DFT results

crystal, symmetry, system, functional, result, experiment
Sb₂S₃, P1̄, conduction-band electrons, HSE06 + spin-orbit coupling, absolute Seebeck coefficient S(T = 900 K) at doping level N = 1e+18 cm⁻³ -627 μV K⁻¹; absolute Seebeck coefficient S(T = 900 K) at doping level N = 1e+19 cm⁻³ -430 μV K⁻¹; absolute Seebeck coefficient S(T = 900 K) at doping level N = 1e+20 cm⁻³ -240 μV K⁻¹; absolute Seebeck coefficient S(T = 900 K) at doping level N = 1e+21 cm⁻³ -90 μV K⁻¹, -
CdSe, P6₃/m, for T = 300 K, r2SCAN+rVV10, lattice thermal conductivity κ_L in the a direction 0.67 W/(m·K); b-axis lattice thermal conductivity 0.67 W/(m·K); κ_ph ∥ c 1.4 W/(m·K), "CdSe (hexagonal, point group 6mm, P63mc): thermal conductivity 6.2 W/(m K) (single crystal, in the basal plane, 293 K), thermal conductivity 6.9 W/(m K) (single crystal, along c, 293 K)"